1. monoclinic GaAl₃PAs₂Sb (Cm, no. 8): GFN1-xTB (tight binding) polycrystalline P-wave velocity 4.826 km s⁻¹, transverse elastic wave velocity in the polycrystal 2.546 km s⁻¹, elastic Debye temperature θD 298.4 K